Calculated properties

Within r²SCAN, P substituting for Al at the Σ9 (221)[1-10] symmetric tilt grain boundary in CsCl-type RuAl (Al-site substitution at the loosest site, GB area per solute 0.80 nm²) (remark: not checked against measurements) is found to have a segregation energy from a substitutional site in bulk RuAl (negative if bound) of 0.42 eV.
P substituting for Ru at the coincidence interface of RuAl(110) with Ta-terminated WC-type TaN(0001) (substituting on the most compressed Ru site, one solute atom per 1.51 nm², matched at 6:10 surface cells, rotated by 24.7°, TaN strained by 1.6% and -0.5%) was studied in r²SCAN (remark: not checked against measurements; an idealized interface, with no sites tried inside the TaN; a lower, rearranged form isn't counted), where its segregation energy from a substitutional site in bulk RuAl (negative if bound) equals 0.17 eV.
Within r²SCAN, Si substituting for Ru at the metastable form of the coincidence interface of RuAl(110) with O-terminated α-quartz SiO2(0001) (Ru replaced by a solute atom 0.9 Å from the interface, coverage one solute per 1.26 nm², 10 and 6 surface cells matched, relative rotation 0°, SiO2 strained 1.1% and -1%) (remark: not checked against measurements; an idealized interface, with no sites tried inside the SiO2; the partner has distorted; the clean interface may be only metastable; may not be fully relaxed; the host has moments that may be an artifact; the interface was relaxed in a higher electronic state; the solute relaxes over 1 Å off that site) is found to have a segregation energy from a substitutional site in bulk RuAl (negative if bound) of -2.73 eV.
Within r²SCAN, Si substituting for Al at the coincidence interface of RuAl(110) with Si-terminated 3C-SiC(111) (Al replaced by a solute atom 1.4 Å from the interface, coverage one solute per 1.64 nm², 13 and 20 surface cells matched, relative rotation 16.1°, SiC strained 0.8% and -1.3%) (remark: not checked against measurements; an idealized interface, with no sites tried inside the SiC; the host has moments that may be an artifact) is found to have a segregation energy from a substitutional site in bulk RuAl (negative if bound) of -0.19 eV.
Within r²SCAN, sulfur on Al sites in the RuAl(110) / Ti-terminated TiN(111) coincidence interface (one solute per 1.64 nm² of interface, lattice-matched at 13:21 surface cells with a 11.3° twist, mismatch strain of 1.7% and -1.2% taken up by TiN) (remark: not checked against measurements; an idealized interface, with no sites tried inside the TiN) is found to have a segregation energy from a substitutional site in bulk RuAl (negative if bound) (most stable site) of -1.19 eV.
S substituting for Ru at the coincidence interface of RuAl(110) with Ti(0001) (one solute atom per 1.26 nm², matched at 10:18 surface cells, rotated by 5.3°, Ti strained by -2.2% and -4.2%) was studied in RPBE (remark: not checked against measurements; an idealized interface, with no sites tried inside the Ti; the solute relaxes over 1 Å off that site), where its segregation energy from a substitutional site in bulk RuAl (negative if bound) (most stable site) equals -1.13 eV.